Computed values

compound & case & method & remark & energy relative to the separated atoms at R = 1.6 Å [eV] & energy relative to the separated atoms at R = 1.8 Å [eV] \\
\hline
an isolated pair of neutral V and Ni atoms & lowest electronic state found, relative to the separate atoms & scalar-relativistic MP2 & not checked against measurements; less sure, as one determinant describes the pair poorly; far from CCSD(T), as second order isn't enough & -1.419 & -2.460 \\